Formula & Symmetry & Case & Functional & Result \\
\hline
SrZrSe2 & P63/mmc & - & r2SCAN & density of states within about 0.2 eV of the Fermi level 0.220 states/eV per atom \\
Sc2AlTl & Fm-3m & - & RPA@r²SCAN & formation energy -0.31 eV per atom \\
ordered PbS0.4Se0.6 & I4/mmm & - & rev-vdW-DF2 & formation energy -0.65 eV per atom \\
ordered Hf1.25Zr0.75S & Cm & - & r2SCAN & volume 19.7 Å³ per atom \\
Mg2Zr3O8 & C2/m & - & PBEsol & volume 12.8 Å³ per atom \\
Na2N2C2SO & Pm & - & r²SCAN+D3(BJ) & theoretical smallest direct gap 4.709 eV \\
NbPt2Al & P4/mmm & - & SevenNet-0 (machine-learned potential) & elastic constant C11 198.0 GPa; elastic constant C12 233.2 GPa; elastic constant C13 167.1 GPa; elastic constant C33 221.0 GPa; elastic constant C44 62.00 GPa \\
ordered Sn0.5Si0.5O2 & I-4 & at 7.5 gigapascals & rigid-ion Morse (force field) & volume 12.8 Å³ per atom \\